Calculations on cubic BaSrAgZn (F$\bar{4}$3m) with r2SCAN yield a formation energy per atom of -0.17 eV/atom.